Calculated properties

We ran rMS-RPBEl on Sc6As2PSb2Bi [No. 12] (remark: doubtful: it includes the strain energy of another functional's geometry) and found that its energy of mixing from Sc6As3Sb2Bi and Sc6P3Sb2Bi in the C2/m structure is 0.994 meV/atom.

We ran rMS-RPBEl on Sc6AsP2Sb2Bi [No. 12] (remark: doubtful: it includes the strain energy of another functional's geometry) and found that its energy of mixing from Sc6As3Sb2Bi and Sc6P3Sb2Bi in the C2/m structure is 2.995 meV/atom.